DFT results

| compound | space group | case | method | remark | lowest principal value of the elastic dipole (positive if it expands the crystal) (charge +4, Fermi level at the valence band top) [eV] | middle principal value of the elastic dipole (positive if it expands the crystal) (charge +4, Fermi level at the valence band top) [eV] | highest principal value of the elastic dipole (positive if it expands the crystal) (charge +4, Fermi level at the valence band top) [eV] |
|---|---|---|---|---|---|---|---|
| monoclinic HfO2 | P21/c | interstitial Sn, in the lowest form on its migration path | PBEsol | a rival form or path lies close; not checked against measurements | 3.3 | 19.5 | 34.5 |